PdPtSi (C2/m, no. 12), (100) surface, film 9.8 angstroms in thickness | GGA-PBEsol | WF 4.81 eV
MoN2Ti (P6_3/mmc, no. 194) | PET-OMAD-S (machine-learned potential) | average volume per atom 9.6 Å3/atom
AsSiTa (P4/nmm, no. 129), B_{i}^{0} defect, 24-atom simulation cell, +1% equibiaxial strain parallel to (001) | GGA-PBE | mean density of states in a window of roughly ±0.4 eV centred on EF 0.245 states/eV per atom
WC-type niobium mononitride, (11-20) surface, film 5.9 angstroms in thickness | GGA-PBE | WF 4.01 eV; vs observed: NbN (phase not stated): work function 3.92 eV
MgCdCl2Br2 (Cm) | PET-OMAD-S+D3(BJ) (machine-learned potential) | isotropic shear modulus μ (Hill approximation) 12.49 GPa | Young's modulus (Voigt–Reuss–Hill average) 32.01 GPa | ν_VRH 0.281
Mg3Zn2O5 (I4/mmm), (110) surface, 4.3 Å film | GGA-PBE | electron affinity χ 3.01 eV
magnesium phosphide (P-3m1, no. 164), (11-20) surface, film 10.3 angstroms in thickness | PBE0@PBE | calculated direct gap Eg,dir 2.151 eV; vs observed: bulk Mg3P2 (Ia-3): band gap 1.6 eV (approximate value)
w-BN (P63mc), (11-20) surface, 3.8 Å film | GGA-PBEsol | E_vac − E_VBM 6.26 eV
lutetium trifluoride (P-3m1, no. 164), (10-10) surface, film 13.4 angstroms in thickness | revPBE | electron affinity χ 1.44 eV
In3GaAlSb5 (R3m) | PET-OMat-S (machine-learned potential) (remark: without LO-TO splitting) | highest-frequency Γ mode without LO–TO splitting 298 cm^-1
wurtzite aluminum nitride, (10-10) surface, film 16.2 angstroms in thickness | r²SCAN (remark: doubtful: it includes the strain energy of another functional's geometry) | specific surface energy 2.41 J/m²
TiSSe (P63mc), sheet, 1 layer | PBE+D3(BJ) | electron affinity χ 5.69 eV
ordered ZrSe1.25S0.75 (P1, no. 1) | GFN1-xTB (tight binding) | calculated band gap 0.58 eV
Al3Pt2 (P-3m1, no. 164), Ga_{Al} defect (6-fold site), 1/18 substitution | GGA-PBE | substitution energy 0.71 eV
dhcp cobalt, (0001) surface, film 6.0 angstroms in thickness | MACE-MPA-0 (machine-learned potential) | specific surface energy 2.25 J/m²; vs observed: Co (phase not stated): mean surface energy 1.95 J/m² (at melting point)
lead selenite (P2_1/m, no. 11), atomically thin sheet, 2 monolayers | rev-vdW-DF2 | average nearest-neighbour interatomic distance 1.860 Å | separation of the outermost nuclei along the surface normal 7.250 Å | average spacing between neighboring layers 4.231 Å
ordered Sn0.25Ge0.75SSe, atomically thin sheet | RPBE+D3 (remark: doubtful) | E_vac − E_VBM 5.69 eV
ferruccite (NaBF4) (Cmcm), (001) surface, 6.9 Å film | HSE06@PBE | E_vac − E_VBM 11.10 eV
GaAl2As3 (Imm2), (100) surface, 8.1 Å film | HSE06@PBE | E_vac − E_VBM 5.63 eV
MnRuP2 (P21/m) | GGA-PBEsol (remark: without LO-TO splitting) | highest-frequency Γ mode without LO–TO splitting 456 cm^-1
alpha-quartz silicon dioxide, (0001) surface, film 10.9 angstroms in thickness | SevenNet-l3i5 (machine-learned potential) | specific surface energy 2.19 J/m²; vs observed: SiO2 (quartz, P3121): mean surface energy 0.78 J/m² (powder)
Se6TiZr2, v_{Ti}^{0} defect in a sheet, vs. pure elements, 36 atoms/cell | SevenNet-0 (machine-learned potential) | energy of formation 4.69 eV
Al4Cu (Immm, no. 71), (110) surface, film 9.0 angstroms in thickness | GGA-PBEsol | average nearest-neighbour interatomic distance 2.678 Å | vertical distance between the film's topmost and bottommost nuclei 6.798 Å | shortest interatomic distance d_min 2.592 Å
ordered W0.5Mo0.5S1.75Te0.25 (P3m1, no. 156), Mo_{W}^{0} defect (next to 6 S), 36 atoms per supercell | PBE0 | calculated largest eigenvalue gap in the neighborhood of the Fermi level 1.085 eV | calculated energy of the lowest unoccupied state relative to the highest occupied state 1.085 eV
SnO2, (100) film, about 7 Å thick, with S for the outermost O | GGA-PBE | calculated band gap 0.31 eV
Cd2S3Se2TeZn4 (Cm, no. 8) | MACE-MPA-0 (machine-learned potential) | K0 50 GPa
Al2PAs (R3m), (11-20) surface, 17.8 Å film | PET-OMat-S (machine-learned potential) | specific surface energy 0.76 J/m²
GaSiTi2 (Pmc2_1, no. 26) | GGA-PBE | average volume per atom 15.9 Å3/atom
Si8Ge6SnC (Cm) | PET-OMAD-S (machine-learned potential) | average volume per atom 20.2 Å3/atom
CGeSi2 (R3m, no. 160), (11-20) surface, film 5.2 angstroms in thickness | GGA-PBE | WF 4.77 eV
tungsten digermanide (I4/mmm, no. 139), (001) surface, film 16.6 angstroms in thickness | GGA-PBEsol | mean density of states in a window of roughly ±0.2 eV centred on EF 0.658 states/eV per atom
Fe2NiPt (Pmmm, no. 47) | GGA-PBEsol | K0 224 GPa